First-principles data

NbNi4Ru [F-43m] / r2SCAN meta-GGA / partial DOS of Nb 4d states at E_F per eV and Nb atom: 0.93 / partial DOS of Ni 3d states at E_F per eV and Ni atom: 0.96 / partial DOS of Ru 4d states at E_F per eV and Ru atom: 1.48
C5H4Br2CuN [P21/c] / r2SCAN+rVV10 / occupation n_2p per C atom: 2.4 / centroid of the occupied C 2p PDOS (E_VBM = 0): -6.24 eV / occupation n_4p per Br atom: 5.2 / centroid of the occupied Br 4p PDOS (E_VBM = 0): -3.84 eV
GaSbO4 (gallium antimonate) [P21/c] / r2SCAN meta-GGA / NN Sb–O separation: 1.96 Å / NN Ga–O separation: 1.97 Å
Y3Au8Al3 [C2/m] / r2SCAN meta-GGA / occupation n_4d per Y atom: 2.1 / barycentre of the filled part of the Y 4d band referenced to the Fermi energy: -2.89 eV / occupation n_5d per Au atom: 9.6 / barycentre of the filled part of the Au 5d band referenced to the Fermi energy: -5.18 eV / occupation n_3p per Al atom: 2.6 / barycentre of the filled part of the Al 3p band referenced to the Fermi energy: -3.61 eV
NbGeSb [P4/nmm] / r2SCAN meta-GGA / occupation n_4d per Nb atom: 4.5 / barycentre of the filled part of the Nb 4d band referenced to the Fermi energy: -2.69 eV / occupation n_4s per Ge atom: 1.3 / barycentre of the filled part of the Ge 4s band referenced to the Fermi energy: -9.36 eV / occupation n_4p per Ge atom: 2.7 / barycentre of the filled part of the Ge 4p band referenced to the Fermi energy: -4.13 eV
Bi3O2Se3 [I4/mmm] / r2SCAN+rVV10 / in-plane (ab) electron effective mass: 0.15 m_e
suredaite (PbSnS3) / r2SCAN+rVV10 / average Bader volume per Pb atom: 24.5 Å3 / average Bader volume per Sn atom: 14.6 Å3 / average Bader volume per S atom: 26.2 Å3
Nb2SiTe4 [P21/c] / r2SCAN+rVV10 / density of states effective mass of holes: 1.5 m_e / VB effective density of states at 300 K: 4.8e+19 per cm³ / valence-band separation E_v1 − E_v2: 0.12 eV
CsLiTe2 [I-42d] / r2SCAN+rVV10 / average Bader charge of Cs: 0.78 e / average Bader charge of Li: 0.87 e / average Bader charge of Te: -0.83 e
K5Hg3F12 [P-62m] / r2SCAN meta-GGA / heat of formation: -2.26 eV per atom
CaPd6Ga4 [P-6m2] / r2SCAN meta-GGA / (ρλ)_max (worst transport axis): 19.3 ×10⁻¹⁶ Ω m²
MgAu6Sb [P4/mmm] / r2SCAN meta-GGA / plasma energy ħω_p: 5.59 eV / rms band velocity at the Fermi level: 8.31 ×10⁵ m/s / figure of merit ρ_0λ: 14.0 ×10⁻¹⁶ Ω m² / lowest Drude plasma frequency: 5.03 eV / plasma frequency along the direction where it is highest: 5.85 eV / electrical resistivity times electron mean free path (ρ·λ) for transport along the best axis: 12.9 ×10⁻¹⁶ Ω m²
GdCu2O4 [I41/a] / r2SCAN meta-GGA / bandgap pressure coefficient α_P: -4.8 meV/GPa / calculated band gap volume deformation potential: 0.81 eV / calculated hydrostatic deformation potential of the lowest direct gap (dE/d ln V): 0.59 eV / log-log slope of magnetic moment versus volume: 0.04 / modulus of hydrostatic compression: 167 GPa
Cu4ZnAl3 [Pmma] / r2SCAN meta-GGA / atomic volume: 12.8 Å³ per atom
Pd8Ge [I4/mmm] / r2SCAN meta-GGA / atomic volume: 14.8 Å³ per atom
MnPd5Cu4 [P4/mmm] / r2SCAN meta-GGA / heat of formation: -0.22 eV per atom
Ti6N5 [C2/m] / r2SCAN meta-GGA / imaginary part of the interband dielectric function at 3 eV: 6.7 / imaginary part of the interband dielectric function at 5 eV: 5.1
Ba3PtAu2 [Cmmm] / r2SCAN meta-GGA / atomic volume: 30.3 Å³ per atom
Y5Ag2Si2 [Cmce] / r2SCAN meta-GGA / closest Si–Si contact distance: 2.54 Å / NN Y–Si separation: 2.99 Å / NN Y–Ag separation: 3.01 Å
TlNdTe2 [R-3m] / r2SCAN+rVV10 / occupation n_5p per Te atom: 4.5 / centroid of the occupied Te 5p PDOS (E_VBM = 0): -2.53 eV
Y3Co3In [Cmcm] / r2SCAN meta-GGA / occupation n_5p per In atom: 2.5 / barycentre of the filled part of the In 5p band referenced to the Fermi energy: -2.39 eV
Cs7Nb(SO4)6 [R-3] / r2SCAN meta-GGA / calculated E_gap: 3.43 eV
W2AlGe3 [P4mm] / r2SCAN meta-GGA / heat of formation: 0.03 eV per atom
Y3CuS [Pnma] / r2SCAN meta-GGA / spectral width of the hyperbolic regime: 0.00 eV / average interband ε₂ between 800 and 2500 nm: 32